First-principles data

compound  symmetry  system  method  remark  harmonic wavenumber [cm-1]
ZnGaInO4  P2/m  N interstitial defect, Ga and Zn ordered in rows, charge 0, C1 but nearly Cs symmetry, local vibrational mode: the highest of 2, mainly a stretch of O-N  HSE06 at r²SCAN's lattice  its lab check passed, but had no case like this  1246